zincblende zinc monoselenide by r2SCAN, with the LDA for the positron → positron lifetime in the perfect crystal 234 ps